single adsorbed aluminum atom on (110)-oriented tungsten strained 1.5% in biaxial tension; PBEsol (remark: the same calculation in r2SCAN+rVV10 missed its lab check on metal adatoms); ΔE$_{ads}$ from the free atom (negative = exothermic) -4.402 eV
single Co adatom on Ag-substituted Cu(100) (Ag in 1/4 of the top layer); r2SCAN+rVV10 (remark: this method missed its lab check on metal adatoms; the added element's arrangement is assumed); ΔE$_{ads}$ from the free atom (negative = exothermic) -3.250 eV
a single Ni adatom on Si(100)-(2×1), with one OH and one H on each dimer, and every OH on the same side of the row; r2SCAN+rVV10 (remark: this method missed its lab check on metal adatoms; it lies within the top layers, so is no ordinary adatom); ΔE$_{ads}$ from the free atom (negative = exothermic) -4.270 eV
Ga/Ir(100) (single adatom); RPBE (remark: the same calculation in r2SCAN+rVV10 missed its lab check on metal adatoms); ΔE$_{ads}$ from the free atom (negative = exothermic) -4.076 eV
Re_1/α-Al$_2$O$_3$(0001) (adatom on the bare support); r2SCAN+rVV10 (remark: this method missed its lab check on metal adatoms); ΔE$_{ads}$ from the free atom (negative = exothermic) -1.697 eV
Pd/Rh(100) (single adatom); r2SCAN+rVV10 (remark: this method missed its lab check on metal adatoms; the program warned about an electronic state); ΔE$_{ads}$ from the free atom (negative = exothermic) -4.269 eV
a single Zn adatom on Ru(0001); r2SCAN+rVV10 (remark: this method missed its lab check on metal adatoms; the program warned about an electronic state); ΔE$_{ads}$ from the free atom (negative = exothermic) -2.072 eV
single Rh adatom on one-layer WS$_2$; r2SCAN+rVV10 (remark: this method missed its lab check on metal adatoms); ΔE$_{ads}$ from the free atom (negative = exothermic) -2.668 eV
a single Al adatom on Al(111) with Pd in a quarter of its top layer; r2SCAN+rVV10 (remark: this method missed its lab check on metal adatoms; the added element's arrangement is assumed); ΔE$_{ads}$ from the free atom (negative = exothermic) -3.098 eV
Pt adatom on bare MgO(100); r2SCAN+rVV10 (remark: this method missed its lab check on metal adatoms); ΔE$_{ads}$ from the free atom (negative = exothermic) -2.715 eV
isolated Ge adatom on siloxane-terminated α-quartz SiO$_2$(0001); rev-vdW-DF2 (remark: not checked against measurements); ΔE$_{ads}$ from the free atom (negative = exothermic) -0.353 eV
Pt adatom on bare InAs(110); r2SCAN+rVV10 (remark: this method missed its lab check on metal adatoms; the adatom is metastable, as it's lower once it enters or rearranges the surface); ΔE$_{ads}$ from the free atom (negative = exothermic) -4.932 eV
single Hf adatom on the adsorbate-free Ti-terminated TiN(111) face; rev-vdW-DF2 (remark: the same calculation in r2SCAN+rVV10 missed its lab check on metal adatoms; the program warned about an electronic state); ΔE$_{ads}$ from the free atom (negative = exothermic) -5.342 eV
Mg/Re(0001) (single adatom); PBEsol (remark: the same calculation in r2SCAN+rVV10 missed its lab check on metal adatoms); ΔE$_{ads}$ from the free atom (negative = exothermic) -2.441 eV
single Au atom adsorbed on monolayer 1T-ZrS$_2$; PBEsol (remark: the same calculation in r2SCAN+rVV10 missed its lab check on metal adatoms); ΔE$_{ads}$ from the free atom (negative = exothermic) -2.206 eV
Pt/Pd(100) (single adatom); PBEsol (remark: the same calculation in r2SCAN+rVV10 missed its lab check on metal adatoms); ΔE$_{ads}$ from the free atom (negative = exothermic) -5.353 eV